Computed values

Within r2SCAN meta-GGA, CuNi₂(HPO₄)₂(OH)₂ (P2₁/c) is found to have a formation enthalpy of -1.58 eV per atom.
Ta₂VCAs (Cmcm) was studied in DFT (PBE), where its formation enthalpy equals -0.54 eV per atom.
Na₃CoO₄ (P-1) was studied in r2SCAN meta-GGA, where its total magnetic moment per atom equals 0.00 Bohr magnetons per atom.
Within HSEsol, BaCaMgTe₃ (Cmcm) is found to have a formation enthalpy of -1.62 eV per atom.
Within DFT (PBEsol), ZrCo₄P₂ (P4₂/mnm) (remark: the magnetic order is undecided) is found to have a total magnetic moment per atom of 0.12 Bohr magnetons per atom.
tetragonal ZrO₂ was studied in diffusion Monte Carlo on cohesion (with LDA's fixed nodes), where its E_coh (DMC) equals 7.74 eV per atom. When ZrO2 (monoclinic, P21/c) is measured, the cohesive energy is 7.562 eV per atom (0 K).
Within r2SCAN+U, Sr₂CoMoO₆ (Fm-3m) is found to have a maximum on-site magnetic moment of 2.61 μB, a spontaneous magnetization of 0.00 T and a ferromagnetic stabilization energy relative to the lowest competing magnetic order of -14 meV per magnetic atom.
AgCaTeF (P4/nmm) was studied in r2SCAN+rVV10, where its theoretical band-gap energy equals 1.87 eV.